Within r2SCAN+rVV10, the (01-12) surface of FrPbF3 [R3m] is found to have a surface energy of 0.25 J/m2.

Within r2SCAN+rVV10, the (311) surface of SnPo [Fm-3m] is found to have a surface energy of 0.41 J/m2.

Within r2SCAN, Zn₂Al₇Zr₂₁N₃₃ [Cm] is found to have a bulk modulus of 216 GPa.

Within r2SCAN+rVV10, HfAs2Se2 [R-3m] is found to have a shear modulus of 19 GPa and a Young's modulus of 48 GPa.

Within r2SCAN+rVV10, Li₂BeSe₂ [Ibam] is found to have a volume of 16.9 Å³/atom.

Ta₃Sn [Pm3̄n] was studied in r2SCAN, where its formation energy equals -0.08 eV/atom.

Within r2SCAN+rVV10, Ca2CuOI6 [C2/m] (no spin) is found to have a calculated least direct gap of 1.23 eV.

Within r2SCAN with the coupling to phonons, Y3AlO [Pm-3m] (spin-orbit: if heavy) is found to have a Sommerfeld coefficient γ in r2SCAN, with any correction for spin-orbit coupling of 9.77 mJ/(mol K²).

ZrCoSn [P-62m] was studied in r2SCAN, where its density equals 8.44 g/cm³, its energy above competing phases equals 20 meV/atom, its cohesive energy equals 5.00 eV/atom and its states at Fermi level equals 0.22 per eV per atom.

Within r2SCAN, ScMoB₄ [Pbam] is found to have a volume of 9.9 Å³/atom.

Within Slack's formula on r2SCAN's elastic constants, Mg2Ti2KrF14 [P-1] is found to have a lattice thermal conductivity at 300 K by Slack's formula of 1.7 W/(m K).

Within r2SCAN+U, NiPdO3 [C2/m] is found to have a density of 6.30 g/cm³ and an energy above competing phases of 77 meV/atom.

Within r2SCAN with the coupling to phonons, ThAu₂ [P6/mmm] is found to have a Sommerfeld coefficient γ in r2SCAN of 4.98 mJ/(mol K²).

Ta₃Mo₅C₄N₄ [Pmm2] was studied in r2SCAN, where its volume equals 10.5 Å³/atom.

Os₇RhSi₈ [R3] was studied in r2SCAN, Reuss's bound at 300 K, where its Reuss bulk modulus at 300 K by r2SCAN equals 202.4 GPa.

Within r2SCAN+rVV10, the (011) surface of Mg₂CdAs₂ [Fdd2] is found to have a surface energy of 0.68 J/m2.

CsDySiS₄ [P2₁2₁2₁] (temperature: 300) was studied in Boltzmann equation in r2SCAN+rVV10, where its mean lattice thermal conductivity at 300 K by the Boltzmann equation in r2SCAN equals 1.01 W/(m K), its lattice thermal conductivity in its worst direction at 300 K by the Boltzmann equation in r2SCAN equals 0.52 W/(m K), its ratio of the best direction's lattice thermal conductivity to the worst's at 300 K by the Boltzmann equation in r2SCAN equals 2.96, its mean width of the phonons, as a share of their frequency, in r2SCAN with dispersion forces at 300 K equals 2.2 % and its share of the lattice thermal conductivity that is tunnelling between modes in r2SCAN with dispersion forces at 300 K equals 10 %.

CdIn [P4/nmm] was studied in r2SCAN+rVV10, where its formation energy equals 0.02 eV/atom.

MgZnBr4 [Cmcm] was studied in Boltzmann equation in r2SCAN, where its share of the lattice thermal conductivity that is tunnelling between modes in r2SCAN at 300 K equals 12 %, its ratio of the best direction's lattice thermal conductivity to the worst's at 300 K by the Boltzmann equation in r2SCAN equals 1.33, its lattice thermal conductivity in its worst direction at 300 K by the Boltzmann equation in r2SCAN equals 1.32 W/(m K), its mean width of the phonons, as a share of their frequency, in r2SCAN at 300 K equals 5.1 % and its mean lattice thermal conductivity at 300 K by the Boltzmann equation in r2SCAN equals 1.52 W/(m K).

La2AlI2 [P-3m1] was studied in r2SCAN, where its density equals 4.81 g/cm³, its cohesive energy equals 3.93 eV/atom and its states at Fermi level equals 0.277 per eV per atom.

Within r2SCAN+D4, GaHfTe [P4/nmm] is found to have a density of 9.80 g/cm³, an energy above competing phases of 107 meV/atom and a states at Fermi level of 0.42 per eV per atom.

CsRbCdSiSe₄ [Pca2₁] was studied in HSE06, where its calculated least direct gap equals 3.04 eV.

NbOBr2 [C2] was studied in HSE06, where its calculated band gap equals 1.73 eV.

BaGa12O19 [P63mc] was studied in r2SCAN, where its magnetic moment equals 0.00 μB/atom.

Within r2SCAN+rVV10, Bi₄TaO₄(AsO₄)₃ [P4̄] is found to have a volume of 12.8 Å³/atom.

Within r2SCAN+rVV10, the (101̄) surface of IrTe₃ [P2₁/c] is found to have a surface energy of 0.64 J/m2.

KTlF₂ [P4/nmm] was studied in HSE06 (remark: or more), where its hole mass in HSE06, in the heaviest direction equals 50 mₑ.

Within r2SCAN, Nb₂GaSi₃ [Amm2] is found to have a formation energy of -0.43 eV/atom.

Within r2SCAN+U, VWO₅ [Pnma] is found to have a largest atomic moment of 0.72 μB, a magnetisation of 0.00 T and a lead of parallel spins over the best other order of -2.1 meV per magnetic atom.

The (110) surface of AlBN₂ [I4̄2d] was studied in r2SCAN, where its surface energy equals 2.13 J/m2.

ZnAlBiTe [R3m] (temperature: 300) was studied in Boltzmann equation in PET-MAD, on a structure that the potential relaxed and DFT didn't, where its share of the lattice thermal conductivity that is tunnelling between modes at 300 K by the Boltzmann equation in a learned potential equals 0.37 %, its share of the heat-carrying phonons' scattering that is by four-phonon collisions at 300 K by the Boltzmann equation in a learned potential equals 15.6 %, its free path beyond which half of the heat is carried at 300 K by the Boltzmann equation in a learned potential equals 182.8 nm, its lattice thermal conductivity along a at 300 K by the Boltzmann equation in a learned potential equals 13.05 W/(m K), its lattice thermal conductivity along b at 300 K by the Boltzmann equation in a learned potential equals 13.05 W/(m K) and its lattice thermal conductivity along c at 300 K by the Boltzmann equation in a learned potential equals 12.39 W/(m K).

SnMoO2S2 [P3m1] (temperature: 300) was studied in r2SCAN+rVV10, where its lattice thermal conductivity along c at 300 K by the Boltzmann equation in r2SCAN equals 1.77 W/(m K).